Calculated properties

AlHI* → AlI* + H* step on Al-terminated D0₂₃-ZrAl$_3$(110) by r²SCAN+rVV10//rev-vdW-DF2 (remark: this method puts whole depositions too far uphill) -> reaction energy (each species adsorbed separately) 0.03 eV
wurtzite gallium mononitride (P6$_3$mc), hydrogen interstitial complexed with gallium-site indium (H$_{i}$–In$_{Ga}$), lowest formation energy configuration for each q by DD-r²SCAN (remark: not checked against measurements) -> transition level above valence band (+1/-1) 3.04 eV, pressure coefficient of the transition level's height above the valence band (+1/-1) 2 meV/GPa, pressure coefficient of the transition level's depth below the conduction band (+1/-1) 36 meV/GPa
wet-etch step cleaving the Ge-H bond of Ge(SiH$_3$)$_3$-H (SiGe cluster model) with HF and H$_3$O⁺ in water, direct reaction with 1 M pre-associated etchant without forming an adduct, 3 extra explicit solvent waters by r²SCAN-D4/SMD//B3LYP-D4 (remark: this method missed its lab check; ωB97M-V's barriers for Ge and SiGe are far above those from measured etch rates) -> Gibbs energy barrier at 25 °C (largest rise from the reactants or any minimum reached first) 130.8 kJ/mol, log10 of the Eyring rate per bond in s⁻¹ (25 °C, 1 mol/L of preassociated etchant) -10.1
reaction ReOF$_4$(g) + e⁻ → ReOF$_3$⁺(g) + F(g) + 2e⁻ by CCSD(T)//ωB97X-D3(BJ) (remark: not checked against measurements; some of this molecule's thresholds have a large triples correction) -> thermochemical threshold energy at 0 K 14.36 eV